Simulation summary

crystal	space group	case	theory	result
SrCaCd<sub>4</sub>Sb<sub>4</sub>	P-3m1, No. 164	(0001) in-plane biaxial strain of +1%	WC	density of states at the Fermi level 0.025 states/eV per atom
CaF2-type NiSi<sub>2</sub>	-	+3% biaxial (111) strain at constant perpendicular cell length	PBE	density of states at the Fermi level 0.325 states/eV per atom; mean Fermi velocity 6.862 10⁵ m/s; energy relative to the unstrained cell 22.76 meV/atom; mean in-plane stress, positive in tension 8.487 GPa
Mo<sub>2</sub>AlCu	Pmm2, No. 25	at p = 8 GPa	PBEsol	density of states at the Fermi level 0.639 states/eV per atom; mean Fermi velocity 3.579 10⁵ m/s
GaAlNAs	Pmm2, No. 25	-	TPSS	density of states at the Fermi level 0.174 states/eV per atom; mean Fermi velocity 4.260 10⁵ m/s
Heusler Ni<sub>2</sub>CuSn	-	-	WC	density of states at the Fermi level 0.567 states/eV per atom; mean Fermi velocity 6.060 10⁵ m/s
WSiC<sub>2</sub>	P3m1, No. 156	-3.6% biaxial (0001) strain at constant perpendicular cell length	PBEsol	density of states at the Fermi level 0.301 states/eV per atom; mean Fermi velocity 4.424 10⁵ m/s; energy relative to the unstrained cell 55.38 meV/atom; mean in-plane stress, positive in tension -22.88 GPa
HfCoVSi<sub>2</sub>	I-4m2, No. 119	-	PBE	density of states at the Fermi level 0.705 states/eV per atom; spin polarisation near the Fermi level 1.87 %; largest spin moment on one atom 0.924 μB
WTiO<sub>4</sub>	Cmmm, No. 65	-	PBE	density of states at the Fermi level 0.647 states/eV per atom
PdPtGeSi	Pm, No. 6	at p = 2.5 GPa	r2SCAN+rVV10+SOC	density of states at the Fermi level 0.246 states/eV per atom
ThCr2Si2-type BaPd2As2	I4/mmm	on the lattice of BaCu2As2	PBE	density of states at the Fermi level 0.729 states/eV per atom
Heusler MgNi<sub>2</sub>In	-	-	PBE	density of states at the Fermi level 0.597 states/eV per atom; mean Fermi velocity 5.911 10⁵ m/s
WMoN<sub>2</sub>	Pmm2, No. 25	-	PBE	density of states at the Fermi level 0.543 states/eV per atom; mean Fermi velocity 5.279 10⁵ m/s